Within DFT (PBEsol), Al5GaNP3As2 (space group Pm) is found to have an atomic volume of 19.2 Å³/atom.
Li2CaBr4 (space group C2/m, No. 12) was studied in PET-OMat-S (machine-learned potential), where its atomic volume equals 30.1 Å³/atom.
Within DFT (PBEsol), FePdMnNi (space group C2/m, No. 12) (remark: doubtful) is found to have an atomic volume of 11.8 Å³/atom.
Within DFT (PBEsol), Ag5Au3CuSn2 (space group Cm, No. 8) is found to have an atomic volume of 18.2 Å³/atom.
Within DFT (r2SCAN), Li2SOH2 (space group Pmn2_1, No. 31) is found to have an atomic volume of 10.9 Å³/atom.
Within DFT (PBEsol), CoPt2Ni3 (space group P-3m1, No. 164) is found to have an atomic volume of 12.3 Å³/atom.
Within MACE-MPA-0 (machine-learned potential), Nb2FePtSn2 (space group I-42d, No. 122) is found to have an atomic volume of 18.9 Å³/atom.
NaF3 (space group R-3m, No. 166) was studied in hybrid DFT (HSE06), where its atomic volume equals 15.5 Å³/atom.
Within DFT (PBEsol), Sr2Pd4InGa (space group C2/c, No. 15) is found to have an atomic volume of 22.2 Å³/atom.
Within MACE-MPA-0 (machine-learned potential), TlAlSe2 (space group I4/mcm, No. 140) is found to have an atomic volume of 27.6 Å³/atom.
ZrNbMn4 (space group P-3m1) was studied in DFT (r2SCAN) (remark: doubtful: the cells may be in different spin or electronic states, so their differences needn't come from the stated change), where its atomic volume equals 15.6 Å³/atom.
Within DFT (PBEsol), LaCuGa6 (space group P4/mmm, No. 123) is found to have an atomic volume of 18.2 Å³/atom.